Compound	Symmetry	Case	measured	Method	Theoretical band gap [eV]
Nb2 Ru1	I4/mcm	-	-	WC	0.0
Ag1 Ba1 Ga1 Ge2	I-4m2	-	-	AM05	0.0
Ga5 N1 P4	Imm2	in the unit cell of Al5NP4	-	DFT-PBEsol	0.2
Mn1 Os2 V2	I4mm	-	-	DFT-PBEsol	0.0
Ga3 In1 P3 Sb1	P3m1	(11-20) plane strained biaxially by -1.6%	-	hybrid DFT (HSE06)	0.2
t-ZrO2	-	[100] axis strained by +3%, remaining dimensions unchanged	unstrained ZrO2 (tetragonal, P42/nmc): band gap = 5.8 eV	hybrid DFT (HSE06)	5.4
zinc-blende CdSe	F-43m	-	band gap = 1.7 eV (sphalerite, 300 K, direct)	DFT-PBEsol	0.5
Al2 Au3 Ca1	P6/mmm	-	-	DFT (r2SCAN)	0.0
Cd1 Pb4 S6 Sn1	P-3m1	-	-	LAK	0.9
In1 Rh2 Si1	P4/mmm	in the unit cell of MgRh2Si	-	optPBE-vdW	0.0
HfTa2Pt2S10	C2/m	-0.75% biaxial strain in the (100) plane	-	HSE06+D3(BJ)	0.0
Mo1 Rh5	P-62m	-	-	DFT (LDA)	0.0
Fe1 V3	Pm-3n	(001) plane strained biaxially by -1.5%	-	AM05	0.0
Pd1 S4 Sn1	C2/m	-	-	rev-vdW-DF2	0.4
CuO	P42/mmc	on the lattice of PdO	-	hybrid DFT (HSE06)	0.0
tetragonal BaO2	-	uniaxial strain ε = +0.75% along [110]	-	hybrid DFT (HSE06)	3.8